crystal & space group & case & theory & result \\
\hline
PtNiGe2 & P21/m & (010) surface, 3.6 Å film & PBEsol & mean NN distance 2.412 Å; height difference between the highest and lowest nuclei in the film 2.725 Å; shortest interatomic distance 2.382 Å \\
Sb$_{2}$SeTe$_{2}$ & R3m, no. 160 & 2D sheet, 3-layer stack & PBE+D3(BJ) & mean NN distance 2.948 Å; distance between the outermost atomic planes 26.75 Å; average layer spacing d$_{avg}$ 9.757 Å \\
TaMoO$_{4}$ & P2$_{1}$/c, no. 14 & (001) surface plane, 5.0 Å slab & PBE & mean NN distance 1.923 Å; height difference between the highest and lowest nuclei in the film 4.423 Å; shortest interatomic distance 1.866 Å \\
VNbS$_{4}$ & Cmmm, no. 65 & (010) surface plane, 16.6 Å slab & PBEsol & mean NN distance 2.303 Å; height difference between the highest and lowest nuclei in the film 16.18 Å; shortest interatomic distance 2.170 Å \\
LiPt & - & (11$\bar{2}$0)-oriented film, ca. 8 Å thick, outermost lithium exchanged for silver & PBE & mean NN distance 2.582 Å; distance between the outermost atomic planes 7.583 Å; separation between a replacement atom and the closest atom in the rest of the thin film 2.678 Å \\
α-quartz germanium dioxide & - & (0001) surface plane, 7.7 Å slab & PBE & mean NN distance 1.771 Å; height difference between the highest and lowest nuclei in the film 5.628 Å; shortest interatomic distance 1.741 Å \\
HfMoN2 & P-6m2 & (11-20) surface, 3.6 Å film & PBE & mean NN distance 2.044 Å; height difference between the highest and lowest nuclei in the film 2.420 Å; shortest interatomic distance 2.020 Å \\
rock-salt PbSe & Fm-3m & (110) surface, 4.4 Å film & LDA & mean NN distance 2.794 Å; height difference between the highest and lowest nuclei in the film 1.993 Å; shortest interatomic distance 2.794 Å \\
AuCd3 & Pm-3m & (111) surface, 4.9 Å film & PBEsol & mean NN distance 2.973 Å; height difference between the highest and lowest nuclei in the film 2.581 Å; shortest interatomic distance 2.973 Å \\
rock-salt lanthanum antimonide & - & (001) surface plane, 6.5 Å slab & PBE & mean NN distance 3.208 Å; height difference between the highest and lowest nuclei in the film 3.381 Å; shortest interatomic distance 3.208 Å \\
In$_{2}$GaAs$_{2}$Sb & Cm, no. 8 & (010) surface plane, 4.3 Å slab & r2SCAN & mean NN distance 2.516 Å; height difference between the highest and lowest nuclei in the film 3.104 Å; shortest interatomic distance 2.394 Å \\
α-quartz silica & - & (0001) surface plane, 9.1 Å slab & PBEsol & mean NN distance 1.592 Å; height difference between the highest and lowest nuclei in the film 8.154 Å; shortest interatomic distance 1.520 Å \\
Sc2AlN3 & Immm & (001) surface, 4.6 Å film & PBE & mean NN distance 2.096 Å; height difference between the highest and lowest nuclei in the film 2.915 Å; shortest interatomic distance 2.071 Å \\
BaAg$_{2}$S$_{2}$ & P$\bar{3}$m1, no. 164 & (11$\bar{2}$0) surface plane, 4.3 Å slab & PBEsol & mean NN distance 2.553 Å; height difference between the highest and lowest nuclei in the film 2.241 Å; shortest interatomic distance 2.429 Å \\
rutile-type zirconia & P4$_{2}$/mnm, no. 136 & (100) surface plane, 7.4 Å slab & PBE & mean NN distance 2.027 Å; height difference between the highest and lowest nuclei in the film 6.885 Å; shortest interatomic distance 2.001 Å \\
ordered Mg$_{0.5}$Zn$_{0.5}$O & R3m, no. 160 & (11$\bar{2}$0) surface plane, 8.1 Å slab & PBEsol & mean NN distance 1.918 Å; height difference between the highest and lowest nuclei in the film 6.469 Å; shortest interatomic distance 1.846 Å \\